Simulation summary

NbTaLi2O6 in R-3, (11-20)-plane biaxial strain: -1.5%
functional: optB88-vdW
computed band gap Eg: 2.83 eV